Calculations on the reaction MoO2(acac)2 → C10H13MoO6* + H* (by C-H scission, with the H going to the surface's N; MoO2(acac)2 = bis(acetylacetonato)dioxomolybdenum) on uncovered cubic TaN(100) in a distorted form (slab cell with a surface area of 1.54 nm²) with r2SCAN+rVV10 (remark: crowded by its periodic images; other bonds change too; the ideal slab's distortion is peculiar to this cell) yield a d_TS(H–N) of the bond formed in the reaction of 1.29 Å, a d_TS(C–H) of the bond cleaved in the reaction of 1.44 Å and a lower limit on the imaginary-mode wavenumber at the TS of 1369 1/cm.